When Y3Si2 [P4/mbm] is calculated with HSE, the bulk modulus K is 80 GPa.